Calculated properties

ScZr2V3N3 (Pmmn), point defect H_i
functional: r2SCAN meta-GGA
interstitial hydrogen binding energy: 0.62 eV
V(host + one H atom) − V(host): 1.9 Å³
Δμ_tot of the cell upon incorporation of a single H atom: 0.00 Bohr magnetons

MgHf3B8 (P6/mmm), interstitial H
functional: r2SCAN meta-GGA
interstitial hydrogen binding energy: -1.16 eV
V(host + one H atom) − V(host): 1.8 Å³
Δμ_tot of the cell upon incorporation of a single H atom: 0.00 Bohr magnetons

Fe3Co2Ge3 (P6_3/mcm), point defect H_i
functional: r2SCAN meta-GGA
remark: in a cell of 16 atoms
interstitial hydrogen binding energy: 0.04 eV
V(host + one H atom) − V(host): -0.2 Å³

NaAu2In3 (Cmcm), point defect H_i
functional: r2SCAN meta-GGA
interstitial hydrogen binding energy: -0.46 eV
V(host + one H atom) − V(host): 6.6 Å³
Δμ_tot of the cell upon incorporation of a single H atom: 0.00 Bohr magnetons

NiPt3Si4 (Pm), point defect H_i
functional: DFT (PBEsol)
interstitial hydrogen binding energy: -1.11 eV
V(host + one H atom) − V(host): 4.1 Å³
Δμ_tot of the cell upon incorporation of a single H atom: 0.00 Bohr magnetons

LuMg2 (Fd-3m), interstitial H
functional: r2SCAN meta-GGA
interstitial hydrogen binding energy: 0.51 eV
V(host + one H atom) − V(host): 1.2 Å³
Δμ_tot of the cell upon incorporation of a single H atom: 0.00 Bohr magnetons

WCo5 (P63/mmc), interstitial H
functional: r2SCAN meta-GGA
interstitial hydrogen binding energy: 0.07 eV
V(host + one H atom) − V(host): 1.7 Å³
Δμ_tot of the cell upon incorporation of a single H atom: -0.69 Bohr magnetons
decrease in total magnetic moment on adding one H atom: 0.69 Bohr magnetons

CaTiAl4 (P4/nmm), point defect H_i
functional: r2SCAN meta-GGA
interstitial hydrogen binding energy: 0.87 eV
V(host + one H atom) − V(host): -8.8 Å³
Δμ_tot of the cell upon incorporation of a single H atom: 0.00 Bohr magnetons

Ir7Cu (Fm-3m), point defect H_i
functional: r2SCAN meta-GGA
interstitial hydrogen binding energy: -0.51 eV
V(host + one H atom) − V(host): 3.0 Å³
Δμ_tot of the cell upon incorporation of a single H atom: 0.00 Bohr magnetons

HfTi3C4 (Pm-3m), point defect H_i
functional: r2SCAN meta-GGA
interstitial hydrogen binding energy: -0.74 eV
V(host + one H atom) − V(host): 2.7 Å³
Δμ_tot of the cell upon incorporation of a single H atom: 0.00 Bohr magnetons

W2Be3Si (R-3m), point defect H_i
functional: r2SCAN meta-GGA
interstitial hydrogen binding energy: -1.43 eV
V(host + one H atom) − V(host): 3.0 Å³
Δμ_tot of the cell upon incorporation of a single H atom: 0.00 Bohr magnetons

Ta7B2C6 (P-3m1), point defect H_i
functional: revTPSS
remark: in a cell of 45 atoms
interstitial hydrogen binding energy: -1.87 eV
V(host + one H atom) − V(host): 2.7 Å³

Lu27In7ZrN35 (P3), point defect H_i
functional: r2SCAN meta-GGA
interstitial hydrogen binding energy: -0.36 eV
V(host + one H atom) − V(host): 0.0 Å³
Δμ_tot of the cell upon incorporation of a single H atom: 0.00 Bohr magnetons

Sc4Zr2Ti3Al19 (Pmmm), point defect H_i
functional: r2SCAN meta-GGA
interstitial hydrogen binding energy: 0.09 eV
V(host + one H atom) − V(host): 1.5 Å³
Δμ_tot of the cell upon incorporation of a single H atom: 0.00 Bohr magnetons

FeB (Cmcm), interstitial H
functional: r2SCAN meta-GGA
interstitial hydrogen binding energy: -1.46 eV
V(host + one H atom) − V(host): 1.9 Å³
Δμ_tot of the cell upon incorporation of a single H atom: -0.59 Bohr magnetons
decrease in total magnetic moment on adding one H atom: 0.59 Bohr magnetons

Ta7MoN8 (P-6), point defect H_i
functional: r2SCAN meta-GGA
interstitial hydrogen binding energy: -0.83 eV
V(host + one H atom) − V(host): 2.1 Å³
Δμ_tot of the cell upon incorporation of a single H atom: 0.00 Bohr magnetons

Ru3Zn2Si (P-3m1), interstitial H
functional: r2SCAN meta-GGA
interstitial hydrogen binding energy: -0.48 eV
V(host + one H atom) − V(host): 3.2 Å³
Δμ_tot of the cell upon incorporation of a single H atom: -0.88 Bohr magnetons

Ti16B31C (P-6m2), point defect H_i
functional: r2SCAN meta-GGA
interstitial hydrogen binding energy: -1.63 eV
V(host + one H atom) − V(host): 2.0 Å³
Δμ_tot of the cell upon incorporation of a single H atom: 0.00 Bohr magnetons

Lu2Zr11C12 (R-3m), point defect H_i
functional: r2SCAN meta-GGA
interstitial hydrogen binding energy: 1.10 eV
V(host + one H atom) − V(host): -3.0 Å³
Δμ_tot of the cell upon incorporation of a single H atom: 0.00 Bohr magnetons

YB2C2 (P4/mbm), point defect H_i
functional: r2SCAN meta-GGA
interstitial hydrogen binding energy: -0.49 eV
V(host + one H atom) − V(host): 2.6 Å³
Δμ_tot of the cell upon incorporation of a single H atom: 0.00 Bohr magnetons

Pt3PbSn5 (Imm2), point defect H_i
functional: DFT (PBEsol)
interstitial hydrogen binding energy: -0.69 eV
V(host + one H atom) − V(host): 8.8 Å³
Δμ_tot of the cell upon incorporation of a single H atom: 0.00 Bohr magnetons

rock-salt TaC (Fm-3m), interstitial H
functional: r2SCAN meta-GGA
remark: sensitive to the k-mesh
interstitial hydrogen binding energy: -2.00 eV

LiTiPd (P4/nmm), interstitial H
functional: BEEF-vdW
interstitial hydrogen binding energy: 0.44 eV
V(host + one H atom) − V(host): 1.2 Å³
Δμ_tot of the cell upon incorporation of a single H atom: 0.00 Bohr magnetons

Pt2SnSb (Pmmn), interstitial H
functional: r2SCAN meta-GGA
interstitial hydrogen binding energy: -0.97 eV
V(host + one H atom) − V(host): 5.0 Å³
Δμ_tot of the cell upon incorporation of a single H atom: 0.00 Bohr magnetons

TmPdAs (Pnma), point defect H_i
functional: r2SCAN meta-GGA
remark: in a cell of 24 atoms
interstitial hydrogen binding energy: -0.69 eV
V(host + one H atom) − V(host): 4.7 Å³

Ca5Ga19Si (I4), point defect H_i
functional: r2SCAN meta-GGA
remark: in a cell of 25 atoms
interstitial hydrogen binding energy: -0.69 eV
V(host + one H atom) − V(host): 5.4 Å³

V2Re (I4/mmm), point defect H_i
functional: r2SCAN meta-GGA
remark: in a cell of 12 atoms
interstitial hydrogen binding energy: 0.09 eV
V(host + one H atom) − V(host): 2.6 Å³

Ni6IrPd (Fm-3m), point defect H_i
functional: r2SCAN meta-GGA
interstitial hydrogen binding energy: -0.21 eV
V(host + one H atom) − V(host): 3.0 Å³
Δμ_tot of the cell upon incorporation of a single H atom: -0.16 Bohr magnetons
decrease in total magnetic moment on adding one H atom: 0.16 Bohr magnetons

HfTa2C3 (Immm), point defect H_i
functional: r2SCAN meta-GGA
interstitial hydrogen binding energy: -1.82 eV
V(host + one H atom) − V(host): 3.2 Å³
Δμ_tot of the cell upon incorporation of a single H atom: 0.00 Bohr magnetons

Ni2GaSi3 (P4_2/mcm), point defect H_i
functional: r2SCAN meta-GGA
remark: in a cell of 12 atoms
interstitial hydrogen binding energy: -1.35 eV
V(host + one H atom) − V(host): 4.3 Å³

FeNi2Pd3 (Cmmm), point defect H_i
functional: r2SCAN meta-GGA
remark: in a cell of 12 atoms
interstitial hydrogen binding energy: -0.15 eV
V(host + one H atom) − V(host): 2.7 Å³

Ni3Ga3Si4 (Im-3m), point defect H_i
functional: r2SCAN meta-GGA
remark: in a cell of 20 atoms
interstitial hydrogen binding energy: -1.14 eV
V(host + one H atom) − V(host): 7.1 Å³